Computed values

compound, system, theory, remark, E(+2/+1) − EV in bixbyite In2O3 [eV], E(+1/0) − EV in bixbyite In2O3 [eV]
aluminum substituted for indium near the interface of amorphous Al2O3 with the (001) face of bixbyite In2O3, "in the bixbyite In2O3 region, d = 6.6 Å from interface 1", DFT-HSE06, one site in one model; a metastable level; this method missed its lab check, 1.40, 0.63